First-principles data

Formula  Symmetry  Case  Theory  Remark  Result
β-Si3N4(0001) with 6.0 NH2 and 6.0 NH per nm²  -  band of the scissor of NH2 bonded to Si (2 modes per cell) at the reacting site before the step N-H* + SiMe2(NMe2)2 → N-SiMe2(NMe2)* + HNMe2, 1.5 nm² cell  r2SCAN+rVV10  such values missed their lab check in r2SCAN+rVV10  harmonic wavenumber of the band's lowest mode 1526 cm-1; harmonic wavenumber of the band's highest mode 1530 cm-1
clean Ru(0001)  -  reaction Hf(MeCp)2Me(OMe) → Hf(MeCp)2(OMe)* + Me* (Hf(MeCp)2Me(OMe) = methoxo(methyl)bis(methylcyclopentadienyl)hafnium) at a full inhibitor layer of acetylacetone (enol) (bound by Hacac → C5H7O2* + ½ H2; 2.5 per nm²), 1.57 nm² cell, gas at 10 Pa  transition-state theory on rev-vdW-DF2//r2SCAN+rVV10  not checked against measurements; from a constrained structure, not a true saddle; with estimated vibrations  log10 of the rate constant of the reaction from the adsorbed state in s⁻¹ (250 °C) 0.8
amorphous InGaZnO4 of low density (5.24 g/cm³)  -  Zn atom (bonded to 3 O; to 4 O without the defect; 2.28 Å from the defect) at an O vacancy (charge +2; the missing O was bonded to 2 Ga and 1 Zn; nearest metals Ga at 2.2 Å, Zn at 2.3 Å, Ga at 2.6 Å, Zn at 3.0 Å and Ga at 3.3 Å)  r2SCAN  not checked against measurements; a learned potential made the glass; the structure isn't a minimum in HSE06; includes a lasting rearrangement of the glass; without the cell's charged background, about 0.2 eV higher per unit of positive charge; with the core hole its sign may differ  initial-state Zn 1s binding-energy shift (relative to its element's mean in the defect-free film) 0.10 eV; initial-state Zn 1s binding-energy shift (relative to the same atom without the defect) -0.03 eV
atomic N adsorbed on hydroxylated monoclinic HfO2(-111), with 2.3 terminal OH and 2.3 bridging OH per nm²  -  coverage 0.76 per nm²  r2SCAN+rVV10  a bond of the surface opens  net Bader charge on the adsorbate -0.58 e; vacuum level shift on adsorption 0.16 eV; magnitude of the adsorbate's Hirshfeld spin moment 0.54 μB
gaseous In(OMe)2  -  name: dimethoxoindium  r2SCAN-D4//ωB97X-D3(BJ)  not checked against measurements  vertical ionization energy 8.08 eV; adiabatic ionization energy 7.52 eV; vertical electron affinity 1.83 eV; adiabatic electron affinity 2.41 eV; anion vertical detachment energy 2.70 eV
α-quartz silica  -  P dopant on a Si site (P$_{\mathrm{Si}}$), net spin 0 μB at charge +1 and 1 μB at charge 0  HSE06  one charge is never the lowest (negative U); such energies were too low in their lab check  vertical photoionization energy (electron release from charge 0) 5.18 eV; vertical emission energy if radiative (hole capture at charge 0) 2.65 eV
(111)-oriented Si slab terminated with one H per top atom and then given 5.2 F-for-H substitutions per nm²  -  recoil ejection of F from the surface, kick along the outward normal to the F atom, which has 1 F-Si bond to the surface and is outermost, 1.15 nm² cell at 0 K  RPBE on r2SCAN geometries  the same calculation in r2SCAN missed its lab check on differences between elements' cohesive energies  frozen-atom removal energy (to take neutral F far away with every atom frozen) 5.54 eV
2H-stacked WS$_2$ (P63/mmc) in which tantalum substitutes for 3.12% of the tungsten atoms (impurity density 5.7×10²⁰ cm⁻³)  -  bulk layered crystal, periodic array of neutral dopants, at the undoped r2SCAN+rVV10 lattice, no spin-orbit coupling  r2SCAN on r2SCAN+rVV10 geometries  the same calculation in HSE06 missed its lab check  theoretical change in the band gap (undoped host with as many holes in jellium) 0.007 eV; optical effective mass (undoped host with as many holes in jellium) 0.767 m_e; unscreened plasma energy (undoped host with as many holes in jellium) 1.02 eV
the aqueous cleavage of the Si-F bond of SiH3-F by water (helped by HF)  -  3 further explicit waters, etchant at 1 mol/L, associative path  DLPNO-CCSD(T)/CBS//B3LYP-D4 plus ωB97M-V/SMD solvation  this method missed its lab check; the change with temperature is unreliable  log10 of the Eyring rate per bond in s⁻¹ (80 °C, 1 mol/L of etchant) 0.4
3C-SiC  F-43m  Co on Si's site, in its lowest form at each charge  DD-r2SCAN  not checked against measurements  relaxation volume (charge +1, Fermi level at the valence band top) -0.6 Å³; relaxation volume (charge +1, Fermi level at the conduction band bottom) -0.9 Å³; slope of the formation energy with tensile biaxial strain in the (001) plane (charge +1, Fermi level at the valence band top) 12 meV/%; slope of the formation energy with tensile strain under uniaxial stress along [110] (charge +1, Fermi level at the valence band top) 7 meV/%
anatase TiO$_2$ co-doped with 2 La on Ti and 2 F on O sites per 8 formula units  -  lowest arrangement found, stress-free  HSE06 on r2SCAN+rVV10 geometries  the same calculation in r2SCAN+rVV10 missed its lab check; the rutile cell is partly reconstructed; the anatase cell is partly reconstructed; these methods wrongly put other TiO2 phases below rutile  energy relative to the rutile phase -170.3 meV per formula unit
Ti(CH3CH(CH3)OH)N adsorbed on N/Ti-terminated TiN(100)  -  -  rev-vdW-DF2  -  Ti-N bond length within the adsorbate 1.74 Å
fluorinated bixbyite Y$_2$O$_3$(111) with 3.1 F/nm²  -  reaction YCl2* + F* + SiCl4(g) → YCl3* + SiFCl3(g) at a top Y atom (originally bonded to 3 O and 3 F), 1.94 nm² cell  ωB97M-V//r2SCAN+rVV10  not checked against measurements; a state may be metastable  reaction energy of the ligand's uptake -0.44 eV
amorphous In-Ga oxide (In:Ga = 1:1)  -  O atom (bonded to 2 In and 1 Ga; 2.93 Å from the defect) at an O vacancy (charge 0; the missing O was bonded to 3 In and 1 Ga; nearest metals Ga at 1.7 Å, In at 2.0 Å, In at 2.5 Å, In at 2.7 Å and In at 3.2 Å)  r2SCAN  not checked against measurements; a learned potential made the glass; it may ionize in a larger cell; with the core hole its sign may differ  initial-state O 1s binding-energy shift (relative to its element's mean in the defect-free film) -0.04 eV; initial-state O 1s binding-energy shift (relative to the same atom without the defect) 0.12 eV
beta1-Cu3Al  Fm-3m  (001) top surface, current in that plane and perpendicular to [110], single crystal with fully diffuse surfaces  r2SCAN + a Boltzmann size-effect model  not checked against measurements; its bulk resistivity comes from a calculation that missed its lab check; the phonons aren't converged; the lattice has imaginary phonons at 295 K in one or more functionals  thin-film resistivity at 295 K (5 nm thick) 10.8 μΩ cm; thin-film resistivity at 295 K (10 nm thick) 7.73 μΩ cm; thin-film resistivity at 295 K (20 nm thick) 6.02 μΩ cm
aqueous cleavage of the Sn-O bond of Sn(OH)3-OIn(OH)2(H2O) (a cluster model of an oxide of In, Ga, Zn or Sn, such as IGZO or ITO) by H3PO4  -  3 further explicit waters, etchant at 1 mol/L, a path on which the metal first binds the new group  r2SCAN-D4/SMD//B3LYP-D4  this method missed its lab check; includes the metal's uptake of water; the metal may hold too few waters; forms with a further bridge, which can be much lower, were left out  Gibbs energy of the reactant complex relative to the separated reactants (25 °C) -122.5 kJ/mol; Gibbs energy of the first transition state relative to the separated reactants (Sn-O forms, 25 °C) -88.9 kJ/mol; Gibbs energy of the first intermediate relative to the separated reactants (with the bond whole and a new group other than water on the metal, 25 °C) -134.7 kJ/mol; Gibbs energy of the second transition state relative to the separated reactants (Sn-O forms, 25 °C) -114.9 kJ/mol; Gibbs energy of the second intermediate relative to the separated reactants (with the bond whole and a new group other than water on the metal, 25 °C) -141.0 kJ/mol; Gibbs energy of the third transition state relative to the separated reactants (Sn-O breaks, 25 °C) -72.8 kJ/mol
antipolar orthorhombic (Pbca) HfO2 with Y on 6.25% of the cation sites, Ti on 3.12% of the cation sites and compensating vacancies on 1.56% of the O sites  -  stress-free, one quasi-random Hf29Y2TiO63 cell  r2SCAN  not checked against measurements  energy relative to the polar Pca21 phase -14.6 meV per formula unit
perovskite CaTiO3  -  (001) film at +1% biaxial strain, space group P1  PBEsol  not checked against measurements  lowest zone-center optical phonon (20-atom cell, no LO-TO splitting) 80 cm-1; highest zone-center optical phonon (20-atom cell, no LO-TO splitting) 789 cm-1
pseudomorphic Ti on Pd(100)  -  -  RPBE  the same calculation in r2SCAN+rVV10 missed its lab check on wetting; the program warned about an electronic state; the slab's magnetism may be an artefact  energy per atom to add monolayer 1 from the unstrained bulk metal (negative if it wets) -0.30 eV; energy per atom to add monolayer 3 from the unstrained bulk metal 0.12 eV; change in surface energy from the first monolayer, against the bulk metal -0.61 J/m²; binding energy per atom of the first monolayer against free atoms (positive if bound) 5.12 eV; energy per atom to bury the first monolayer under the substrate's top layer -1.45 eV
sapphire (alumina)  -  N in an interstitial position (N$_{\mathrm{i}}$), charge +1, spin 1, about C1 symmetry, nucleus: O with 4 Al at 1.87 to 1.99 Å, 2.47 Å from the atom with the most spin  r2SCAN on HSE06 geometries  a lower, rearranged state exists; the ground state is unsure; in a test radical the isotropic part was over 25% off the all-electron value  isotropic ¹⁷O hyperfine coupling a -9.99 MHz; axial ¹⁷O hyperfine coupling b (A∥ = a + 2b) -4.73 MHz
clean W(110)  -  tetrakis(dimethylamido)hafnium adsorbed on a full inhibitor layer of ethanol (bound by EtOH → C2H5O* + ½ H2; 6.7 per nm²), 1.48 nm² cell  rev-vdW-DF2//r2SCAN+rVV10  not checked against measurements  molecular adsorption energy (negative if bound) -0.61 eV
isolated Sn⁰–Cs⁰ atom pair  -  lowest electronic state found, the interaction energy over the bare nuclei's repulsion  scalar-relativistic r2SCAN  not checked against measurements  screening function (0.35 Å apart) 0.0872; screening function (0.4 Å apart) 0.0698; screening function (0.45 Å apart) 0.0566; screening function (0.5 Å apart) 0.0464; screening function (0.6 Å apart) 0.0311; screening function (0.7 Å apart) 0.0216
non-crystalline In$_2$O$_3$  -  In atom (bonded to 6 O; 3.91 Å from the defect) at interstitial H (charge -1; as a hydroxyl; nearest metals In at 2.7 Å, In at 2.8 Å, In at 2.9 Å, In at 3.0 Å and In at 3.1 Å)  HSE06 on r2SCAN geometries  such values missed their lab check, which had only other elements; a learned potential made the glass; it may ionize in a larger cell; metals trap two of the electrons, and in HSE06 such forms are almost never as stable as charge +1  quadrupole coupling C_Q of ¹¹⁵In 137 MHz
electron-impact fragmentation of SiF(NH$_2$)$_3$ gas into the cation Si(NH$_2$)$_3$⁺ and the atomic anion F⁻  -  -  B2GP-PLYP-D3(BJ)//ωB97X-D3(BJ)  not checked against measurements  thermochemical threshold energy at 0 K 8.94 eV
non-crystalline Ga$_2$O$_3$  -  O atom (of those within 4 Å) whose 1s level changes most at an O vacancy (charge 0)  LAK with a full core hole on r2SCAN geometries  such values missed their lab check; a learned potential made the glass; some sites include a lasting rearrangement of the glass  shift of the onset of the O K-edge absorption (relative to the same atom without the defect, mean over 17 sites) -0.38 eV; shift of the onset of the O K-edge absorption (relative to the same atom without the defect, lowest of 17 sites) -1.17 eV; shift of the onset of the O K-edge absorption (relative to the same atom without the defect, highest of 17 sites) 0.50 eV; scatter (1σ) of the shift of the onset of the O K-edge absorption (over 17 sites) 0.45 eV; shift of the onset of the O K-edge absorption (relative to the same atom without the defect, mean over the 12 sites where it's bonded to 3 Ga) -0.29 eV; shift of the onset of the O K-edge absorption (relative to the same atom without the defect, mean over the 3 sites where it's bonded to 4 Ga) -0.30 eV
wurtzite-structure GaN with 33.3% of its cation sites occupied by Y  -  (0001) film at -2% biaxial strain, one quasi-random Ga32Y16N48 cell, single domain  r2SCAN+rVV10  -  clamped-ion piezoelectric constant e33 -0.91 C/m²; internal-strain part of the piezoelectric constant e33 2.24 C/m²; clamped-ion elastic constant C33 354 GPa
P substituting for Ni at the Σ5 (310)[001] symmetric tilt grain boundary in fluorite NiSi2  -  one solute atom per 0.92 nm²  RPBE  not checked against measurements  segregation energy from a substitutional site in bulk NiSi2 (negative if bound) (most stable site) -1.44 eV
rhodium (Rh)  #225  under a constant hydrostatic pressure of 8 GPa, in tension along [100], other stresses relaxed, stress and strain counted from the hydrostatic state  r2SCAN  run without spin, though a magnetic state lies lower at the highest stress; past the first instability in r2SCAN  true tensile stress (at 27.5% tensile strain) 42.1 GPa; true tensile stress (at 30% tensile strain) 42.6 GPa; true tensile stress (at 32.5% tensile strain) 42.7 GPa; true tensile stress (at 35% tensile strain) 42.6 GPa; true tensile stress (at 37.5% tensile strain) 42.1 GPa; true tensile stress (at 40% tensile strain) 41.4 GPa
Co at the Σ7 (111) twist grain boundary in fcc Cu  -  substituting for Cu, 0.86 solute atoms per nm²  PBEsol  the solute's site lies off the boundary plane; the solute changed the boundary's structure  magnetic moment of the Co solute 1.22 μB
charge-compensated Gd-doped tetragonal HfO$_2$ (P42/nmc) with Gd on 12.5% of cation sites and vacancies on 3.12% of O sites  -  clamped to the polar phase's (001) plane at +2% biaxial strain, in its own lowest orientation, one quasi-random Hf28Gd4O62 cell  r2SCAN  the same calculation in r2SCAN+rVV10 missed its lab check; the tetragonal cell is distorted, and is tetragonal only on average  mean static permittivity (at fixed strain) 23.8; static permittivity normal to the film (at fixed strain, with its fourfold axis in the film's plane) 26.0; lowest principal static permittivity (at fixed strain) 18.5; middle principal static permittivity (at fixed strain) 25.2; highest principal static permittivity (at fixed strain) 27.5
bare Si0.5Ge0.5(100), with buckled dimers (p(2×2))  -  -  r2SCAN+rVV10  one random arrangement of the alloy; a thin slab's edges, which may be those of its other face  valence band maximum relative to the vacuum level -5.24 eV; conduction band minimum relative to the vacuum level -4.84 eV
missing O atom near the interface of SiO$_2$ with 4H-SiC(11$\bar{2}$0)  -  2.2 Å into the amorphous SiO2 from interface 2, at a site bonded to 2 Si  HISS  one site in one model; one charge is only metastable; the same calculation in HSE06 missed its lab check  transition level above valence band of 4H-SiC (+1/0) -1.15 eV